First-principles data

r²SCAN run on Mg3Rh2In in Cmmm finished: real permittivity ε′ at 633 nm = -3.4, imaginary part of the dielectric constant at a wavelength of 633 nm = 14